Compound  Case  Method  Remark  Result
methyl-functionalized amorphous SiO$_{2}$ (model of SiOCH) with 2.8 Si-CH$_{3}$/nm² and 1.4 OH/nm²  reaction O-H* + HfCpCl3 → O-Hf(C5H5)Cl2* + HCl (HfCpCl3 = trichloro(cyclopentadienyl)hafnium), 1.45 nm² cell  optB88-vdW//r2SCAN+rVV10  r2SCAN+rVV10 missed its lab check on barriers; one patch of a glass that a learned potential made; the slab may have a lower form  activation barrier (from the adsorbed state) 0.42 eV; transition-state energy (relative to the separated reactants) -0.45 eV
Si(100)-(2×1) surface with every surface dimer terminated by one H per atom  etch step (*Si)2(*SiH)SiH + CF2(g) → (*Si)(*SiH)SiH-CF2-*Si (CF2 inserting into the Si-Si back bond), 1.18 nm² cell  ωB97M-V//r2SCAN+rVV10 with a CCSD(T) cluster correction  r2SCAN+rVV10 missed its lab check on barriers  activation barrier (from the adsorbed state) 0.69 eV; transition-state energy (relative to the separated reactants) 0.49 eV; reverse barrier 2.05 eV; overall barrier (largest rise from any state to a later one) 0.69 eV